Computed values

crystal & symmetry & system & theory & remark & result \\
\hline
Hf3SeS & Cmcm & - & PET-OMat-S (machine-learned potential) & - & G_Hill 26.64 GPa; polycrystalline Young's modulus (Hill) 65.23 GPa; ν_VRH 0.224; aggregate compressional wave velocity V_P 2.755 km/s; S-wave velocity of the polycrystalline material 1.642 km/s; θ_D^el 193.9 K \\
Ca3BAsO3 & P6_3/mmc & - & PBEsol+D3(BJ) & - & ⟨ε_∞⟩ 5.321; static refractive index n(0) averaged over directions 2.307; Δn (n_e − n_o) -0.145 \\
MgZrCuZn & F-43m & - & WC & - & volume per atom 16 A^3/atom \\
C4N6 & Cmce & 4 GPa & CAM-B3LYP & - & computed lowest direct bandgap 6.083 eV \\
VMoSiGe3 & Cm & - & r2SCAN meta-GGA & - & formation energy -0.2 eV per atom \\
Ni2CuGa & P4/mmm & - & HSEsol & - & computed energy band gap 0.0 eV \\
TaAlPt3 & Cmcm & - & GGA-PBEsol & - & volume per atom 16 A^3/atom \\
TaSiSb & P4/nmm & - & GGA-PBEsol & - & in-plane ρ_0 × λ (⊥ c) 34.66 10⁻¹⁶ Ω m²; ρ_0 × λ (∥ c) 40.47 10⁻¹⁶ Ω m²; ν_VRH 0.220; aggregate compressional wave velocity V_P 5.314 km/s; S-wave velocity of the polycrystalline material 3.183 km/s; θ_D^el 400.9 K \\
Ca5Mg3Si4 & P-43m & - & GGA-PBEsol & - & effective mass of electrons 0.45 m_0 \\
ScNaTe2 & P-3m1 & - & HLE17 & doubtful & effective mass of electrons 1.04 m_0 \\
Ra2SrWO6 & C2/m & - & PET-MAD-S 1.6 (machine-learned potential) & without LO-TO splitting & highest optical phonon frequency at Γ 763 cm-1 \\
CaLaRu2Sn2 & P4mm & - & PBEsol+DMFT & - & maximum long-time d-shell magnetic moment in the paramagnetic phase 0.078 Bohr magnetons; largest unscreened (instantaneous) d-shell local moment 1.452 Bohr magnetons; mass enhancement m*/m 1.079 \\